DFT results

am-HfO2 with a surface F concentration of 6.7 at./nm², Si atom (in Cl5Si2; bonded to 3 Cl and Si) of reacted Si2Cl6 (split into Cl5FSi2 (with F from the slab, on Hf) and Cl (on Hf)), 0.84 nm⁻² coverage by r2SCAN+rVV10 (remark: one small patch, and a learned potential made the glass; the surface is metastable, as it has a lower form; other products may be lower) → shortest bond length Si-Cl 2.02 Å, longest bond length Si-Cl 2.04 Å, bond length Si-Si 2.34 Å, height above the adsorbate-free surface's top heavy atom 1.1 Å
Si(100)-(2×1) with every dimer capped by one OH and one H, the OH groups aligned on one side of the row, Si atom (in Cl2Si; bonded to 2 Cl, and to O and Si of the surface) of reacted SiCl2 (turned into Cl2HOSi (with OH from the slab, on Si)), 0.85 nm⁻² coverage by r2SCAN+rVV10 (remark: the surface is metastable, as it has a lower form; other products may be lower) → shortest bond length Si-Cl 2.06 Å, longest bond length Si-Cl 2.08 Å, bond length Si-O (to the surface) 1.62 Å, bond length Si-Si (to the surface) 2.34 Å, height above the adsorbate-free surface's top heavy atom 0.5 Å